Calculated properties

Crystal; Symmetry; Case; Theory; Volume [Å³ per atom]
monoclinic Cs2HfCl4Br2; No. 12; +3% biaxial strain in the (100) plane; DFT (r2SCAN); 34.5